Calculated properties

Calculations on the gas-phase formation of Pt(CH₂CHCH₂)(C₂H₅) and Zn(CH₂CHCH₂)(C₂H₅) from Pt(CH₂CHCH₂)₂ and Zn(C₂H₅)₂ via ligand exchange with ωB97M-V//ωB97X-D3(BJ) (remark: not checked against measurements) yield an enthalpy of reaction at 298 K of 94.6 kJ/mol, a ΔG of reaction at 100 °C and 1 bar of 85.4 kJ/mol, a ΔG of reaction at 200 °C and 1 bar of 83.1 kJ/mol, a ΔG of reaction at 300 °C and 1 bar of 80.8 kJ/mol and a ΔG of reaction at 400 °C and 1 bar of 78.6 kJ/mol.
Calculations on the gas-phase proton-transfer reaction SiH₂Cl₂ + H₂O₂ → SiHCl₂OOH + H₂ with CCSD(T)//ωB97X-D3(BJ) yield an enthalpy of reaction at 298 K of -87.8 kJ/mol.
With RPBE//PBE0-D3(BJ), we obtain for the gas-phase reaction AlH2(MeCp) → AlH + cyclo[C(CH3)CHCH2CHCH] (remark: not checked against measurements) a reaction enthalpy at 298 K of 170.3 kJ/mol.
Calculations on the gas-phase ligand exchange Co(CH2CHCH2)(CO)3 + SiH2Cl2 → CoCl(CO)3 + SiH2ClCH2CHCH2 with PW6B95-D3(BJ)//ωB97X-D3(BJ) (remark: not checked against measurements) yield an enthalpy of reaction at 298 K of 11.6 kJ/mol.